YScO3 (Pnma), partner: Ag(001), face: (1 0 1); r2SCAN; W$_{adh}$ with Ag(001) (DFT, r²SCAN): 0.77 J m⁻²
rhombohedral scandia (R-3c, No. 167); r2SCAN; W$_{adh}$ with Ag(001) (DFT, r²SCAN): 0.67 J m⁻²; γ$_{int}$ with Ag(001) (r2SCAN): 2.01 J m⁻²; wetting ratio W$_{ad}$/2γ with Ag(001) (r²SCAN): 0.33
ZnMoO4 (P-1), partner: Ag(001), face: (0 0 1); r2SCAN; W$_{adh}$ with Ag(001) (DFT, r²SCAN): 0.41 J m⁻²; wetting ratio W$_{ad}$/2γ with Ag(001) (r²SCAN): 0.21; γ$_{int}$ with Ag(001) (r2SCAN): 0.96 J m⁻²
Ruddlesden–Popper Ba$_3$O$_7$Sn$_2$, partner: Ag(001), face: (0 0 1); r2SCAN; W$_{adh}$ with Ag(001) (DFT, r²SCAN): 0.33 J m⁻²; wetting ratio W$_{ad}$/2γ with Ag(001) (r²SCAN): 0.17; γ$_{int}$ with Ag(001) (r2SCAN): 1.20 J m⁻²